Sc$_2$NiPtSe$_7$ (space group Imma)
functional: r²SCAN
excess enthalpy over a mechanical mixture of Fd-3m Sc$_2$Ni$_2$Se$_7$ and Fd-3m Sc$_2$Pt$_2$Se$_7$: 5.524 meV atom⁻¹

Na$_4$NpO$_5$ (space group I4/m)
functional: GGA-PBEsol
bulk elastic modulus: 50 GPa

Hf$_6$Zr$_2$N (space group Fm-3m), neutral vacant zirconium site, 36-atom supercell, referenced to the pure elements
functional: TPSS
remark: doubtful: it includes the strain energy of another functional's geometry
E$_f$: 3.0 eV

Zr4AlN2 (space group Cmcm), Cl substituting for N, 1 in 8
functional: GGA-PBEsol
remark: doubtful: it relaxed to a cell whose proportions differ from the given one's by over 8%
electronic density of states near the Fermi level (within about 0.4 eV): 0.449 states/eV per atom

(110)-oriented SrLaCoH$_6$ surface (space group F-43m), 10.3 Å thick film
functional: PBEsol+SOC
surface energy: 0.8 J m-2

Ag3Sn, (0001) film, about 7 Å thick, with Pb for the outermost Sn
functional: GGA-PBEsol
mean nearest-neighbor separation: 2.920 Å
z$_{max}$ − z$_{min}$ of the atomic positions: 5.281 Å
d$_{NN}$ between a substituted site and the rest of the film: 2.981 Å

NbMo$_2$Pt$_2$Si$_6$ (space group Cm)
functional: GGA-PBEsol
formation energy: -0.4 eV per atom

CaGdLi$_2$Pb$_2$ (space group C2/m)
functional: HSE
mean atomic volume: 25 Å³/atom

InSn$_2$, (001) surface slab, around 7 Å in thickness
functional: PBEsol+SOC
remark: doubtful
electronic density of states near the Fermi level (within about 0.2 eV): 0.705 states/eV per atom

Y3Pd2Ga (space group P4/mmm), Ti substituting for Y (8-fold site), 1 in 12
functional: GAM
electronic density of states near the Fermi level (within about 0.4 eV): 0.808 states/eV per atom

Hf2WGa2 (space group P4/mbm), (100) surface, 10.3 Å film
functional: GGA-PBEsol
surface energy: 2.6 J m-2

Hf$_2$AlN (space group R-3m)
functional: TM
electronic density of states near the Fermi level (within about 0.4 eV): 0.352 states/eV per atom

Hf$_4$CN$_3$ (space group C2/m), neutral nitrogen-on-carbon antisite, 48-atom supercell, referenced to the pure elements
functional: r²SCAN
E$_f$: -1.4 eV

LaAl$_2$C$_2$ (space group P-3m1), neutral vacant carbon site, 30-atom simulation cell
functional: r²SCAN
avg. 1NN radial relaxation around the defect (+ outward, − inward): 0.084 Å
maximum host-atom displacement: 0.087 Å

GaAl$_4$B$_3$N$_8$ (space group Cm), neutral vacant aluminum site (site 4 of 4), 32-atom simulation cell
functional: optB86b-vdW
remark: doubtful: the moment doesn't fit the electron count, so bands are partly filled on this k-mesh
total spin magnetic moment of the cell: 1.91 μ_B
highest spin magnetic moment among all atomic sites: 0.521 μ_B

ordered Cs$_{0.5}$K$_{0.5}$Te$_{0.5}$Se$_{0.5}$ (space group P3m1)
functional: r²SCAN
bulk elastic modulus: 13 GPa